Computed values

Mo3Al (space group Pm-3n), Sn migration by the vacancy mechanism, on Mo's site, paired with a vacancy of Mo
functional: optB86b-vdW on r2SCAN geometries
remark: the same calculation in r2SCAN missed its lab check; an upper bound
activation energy for diffusion with a frozen-in vacancy concentration: 2.32 eV

amorphous-phase CaMgSi2O6, reaction Si-O + NH3 → Si-NH2 + H-O of one molecule with one Si-O bond, reaction at Si in 4-fold O coordination, cleaving a representative 1.68 Å bond to O that is linked to 2 Si and 1 Ca at 89° and 124° to the cleaved bond
functional: r2SCAN+rVV10
remark: barely checked against measurements; a learned potential made the glass; other bonds change too; probably about 0.2 eV too low, to judge by coupled cluster on molecules; the search is unsure in glasses with a metal; the highest of 2 saddles; includes the molecule's move from another atom, where it may react more easily
barrier to reaction from the molecule's energetically most favourable state beside the bond: 0.57 eV